Calculated properties

At the r²SCAN level, Sc3Cu (Cmcm, #63) shows an orbital-resolved DOS at EF for Sc 3d (eV⁻¹ per Sc atom) of 0.89 and an orbital-resolved DOS at EF for Cu 3d (eV⁻¹ per Cu atom) of 0.080. At the HSE06 level, Sr(N3)Cl (P21/m, #11) shows a theoretical bandgap of 5.6 eV. According to r²SCAN, La6Au5Sn (Cmmm, #65) has a ρλ along the worst axis of 21.7 ×10⁻¹⁶ Ω m². According to r²SCAN, Sr2NiAs3 (Fmmm, #69) has a CIELAB lightness L* of 72, a CIELAB red-green coordinate a* of -4, a b* of -2 and a CIELAB chroma C* of 5. At the r²SCAN level, Sc3Zn2Al (P4/mmm, #123) shows an Im ε_inter at ħω = 3 eV of 13 and an Im ε_inter at ħω = 5 eV of 6.9. At the r²SCAN level, Ni6Co3S8 (Imm2, #44) shows a closest Co–S contact distance of 2.12 Å and a closest Ni–S contact distance of 2.12 Å. At the r²SCAN level, Ti3Sn (Pmmn, #59) shows an average volume of titanium atoms by Bader partitioning of 14.7 Å^3 and an average volume of tin atoms by Bader partitioning of 28.1 Å^3. According to r²SCAN, LaY2Ag3 (P4/mmm) has a closest Y–Ag contact distance of 3.10 Å and a closest La–Ag contact distance of 3.34 Å. At the r2SCAN+rVV10 shifted to the HSE06 gap level, C10H12Br2O2 (P-1, #2) shows a direct-transition absorption onset at α = 1 × 10⁴ cm⁻¹ of 3.27 eV, a theoretical offset of the absorption onset above the band gap of 0.01 eV, a direct-transition absorption onset at α = 10 × 10⁴ cm⁻¹ of 3.38 eV, an optical absorption coefficient for vertical transitions at a wavelength of 589 nm of 0.00 per μm and a maximum theoretical PV efficiency for a 0.5-micrometer-thick absorber (direct absorption only) of 2.4 %. According to r²SCAN, LaNb2Ir2 (I4/mmm, #139) has an orbital-resolved DOS at EF for La 5d (eV⁻¹ per La atom) of 0.68, an orbital-resolved DOS at EF for La 4f (eV⁻¹ per La atom) of 0.088, an orbital-resolved DOS at EF for Nb 4d (eV⁻¹ per Nb atom) of 0.60 and an orbital-resolved DOS at EF for Ir 5d (eV⁻¹ per Ir atom) of 0.20. At the r²SCAN level, Mg4AgAu3 (R-3m, #166) shows an electronic density of states at the Fermi level N(EF) of 0.28 per eV per atom. At the r²SCAN level, ScIrPdGa (F-43m, #216) shows an Im ε_inter at ħω = 3 eV of 11 and an Im ε_inter at ħω = 5 eV of 14. At the r²SCAN level, Sc2ZrNi3 (Cmmm, #65) shows a ρλ along the worst axis of 10.6 ×10⁻¹⁶ Ω m². At the r²SCAN level, Sc5ZrIr4 (P4/mmm, #123) shows a total DOS at the Fermi energy calculated with SOC of 0.54 per eV per atom and a spin-orbit-corrected cohesive energy E_coh of 5.99 eV per atom. At the r2SCAN+rVV10 level, Ba2MgIn2P4 (C2/m, #12) shows a density of states effective mass for electrons of 0.75 m_0, a Nc at 300 K of 1.6e+19 per cm³, an energy separation to the next conduction band of 0.31 eV, an effective mass of holes of 0.66 m_0, a mh* (DOS) of 2.7 m_0 and a valence band effective density of states Nv at 300 K of 1.1e+20 per cm³. At the HSE06 level, C7H10CuN2O6 (P-1) shows a max abs(m) in Cu atomic spheres of 0.73 μB. At the r2SCAN+rVV10 level, Rb2SmPuTe4 (P2/m, #10) shows an electron effective mass along the b axis of 5.6 m_0 and an electron effective mass at 2° from the a axis of 14 m_0. At the r²SCAN level, SrRhSn3 (I4mm, #107) shows an unscreened intraband plasma energy of 3.90 eV, a lowest principal unscreened plasma frequency of 3.61 eV, a lowest plasmon energy of 13.18 eV, a negative of the ratio of the real to the imaginary part of the permittivity at 633 nm of 0.00, a solar absorptivity of the opaque material of 39 % and a fraction of daylight transmitted by a 10-nm-thick film of 27 %. According to r²SCAN, SrMnSn (P4/nmm) has a principal EFG component Vzz at the Sr site of 1.51 ×10²¹ V/m², an asymmetry parameter of the electric field gradient at Sr of 0.00, a magnitude of e²qQ/h at the Sr site of 11.2 MHz, a highest pure quadrupole resonance frequency of strontium of 1.86 MHz, a principal EFG component Vzz at the Mn site of 0.59 ×10²¹ V/m² and an asymmetry parameter of the electric field gradient at Mn of 0.00. According to r²SCAN, Y3Zr3NbN8 (R-3m, #166) has a nitrogen 2p occupation number per atom of 4.1 and a normalized first moment of the occupied N 2p projected density of states about EF of -4.05 eV. According to r²SCAN, Zr2V3Ge4 (P21/c, #14) has a ρλ along the worst axis of 22.7 ×10⁻¹⁶ Ω m² and a transport spin polarization of 10 %. At the r²SCAN level, Ge5Se6 (C2/m, #12) shows an intensity reflection coefficient at 450 nm of 55 %, an intensity reflection coefficient at 550 nm of 56 %, an intensity reflection coefficient at 633 nm of 55 % and an intensity reflection coefficient at 650 nm of 55 %. At the r²SCAN level, Co4Ge5 (P21/m, #11) shows an orbital-resolved DOS at EF for Co 3d (eV⁻¹ per Co atom) of 0.35, an orbital-resolved DOS at EF for Ge 4s (eV⁻¹ per Ge atom) of 0.018 and an orbital-resolved DOS at EF for Ge 4p (eV⁻¹ per Ge atom) of 0.082. At the r2SCAN+rVV10 level, KBiS2 (R-3m, #166) shows a potassium 3p occupation number per atom of 6.0, an occupied K 3p band center relative to the valence band maximum of -12.93 eV, a bismuth 6s occupation number per atom of 2.0, an occupied Bi 6s band center relative to the valence band maximum of -9.41 eV, a bismuth 6p occupation number per atom of 2.1 and a sulfur 3p occupation number per atom of 4.9.